{"formula": "gaseous Mo(C2H4)(CO)5", "case": "name: pentacarbonyl(ethylene)molybdenum", "xc": "G0W0@ωB97X-D3(BJ)//ωB97X-D3(BJ)", "remark": "not checked against measurements", "binding energy of occupied level 13 (counted from the highest, with levels of like energy grouped) [eV]": 19.1, "binding energy of occupied level 14 (counted from the highest, with levels of like energy grouped) [eV]": 20.0, "binding energy of occupied level 15 (counted from the highest, with levels of like energy grouped) [eV]": 24.8, "binding energy of occupied level 16 (counted from the highest, with levels of like energy grouped) [eV]": 34.5}